First-principles data

r2SCAN predicts that PbAg$_{2}$GeS$_{4}$ in Ama2 has a distance to the convex hull of 0.0 meV atom⁻¹, a cohesive energy of 3.44 eV/atom, a volumetric mass density of 5.68 g/cm3 and a heat of formation with spin-orbit effects included of -0.372 eV/atom. Experiment gives PbAg2GeS4 (phase not stated) a formation enthalpy of -303.6 kJ/mol, or -0.3933 eV/atom (298 K, saturated solid solution based on the compound, extrapolated from 240-290 C, EMF).